arsenic triselenide [R$\bar{3}$m] by HSE06+D3(BJ) → theoretical min. direct gap 0.518 eV; vs experimental value: As2Se3 (phase not stated): smallest direct gap 2.2 eV (single crystal, optical absorption and photoconduction)
zinc thiogallate [R$\bar{3}$m] by r2SCAN+D3(BJ) → theoretical min. direct gap 1.708 eV